First-principles data

Formula; Space group; System; Theory; Remark; Result
Ir interstitial in hydrogenated amorphous silicon carbonitride (a-SiCN:H, 21 at.% H); -; q = +3 e, Fermi level in mid-gap, arithmetic mean over the global-minimum sites of the cells; HSE06 on r²SCAN geometries; "not checked against measurements; the glass is a bond-switching model; the guest binds to a flaw of the glass in some cells"; E_sol vs. isolated Ir atom -3.42 eV
trigonal V₂N; P3̄1m; manganese dopant on a nitrogen site (Mn_N), most favorable crystallographically distinct site; RPBE on r²SCAN geometries; not checked against measurements; E_sol(Mn) vs. bulk Mn and N₂ 5.08 eV
iridium interstitial in amorphous Si₄O₅N₂; -; q = +3 e, Fermi level in mid-gap, arithmetic mean over the global-minimum sites of the cells; r²SCAN+rVV10 on r²SCAN geometries; "not checked against measurements; a learned potential made the glass"; "E_sol (ref. bulk Ir) 9.00 eV; E_sol vs. isolated Ir atom 1.43 eV"
orthorhombic Ni₂Si; Pnma; hafnium dopant on a nickel site (Hf_Ni), most favorable crystallographically distinct site; DFT (r2SCAN); not checked against measurements; defect formation energy of dissolved Hf, chemical potentials fixed by bulk Hf and bulk Ni 0.89 eV